First-principles data

Compound, Case, Method, Remark, Formation energy at the most stable site in charge state 0 [eV]
"oxygen vacancy, amorphous InGaZnO4, 270 K/ps cooling", "168-atom sample no. 1, Fermi level at the conduction band minimum, against ½O2", HSE06 (relaxed in HSE06), a learned potential made the glass; not checked against measurements, 2.64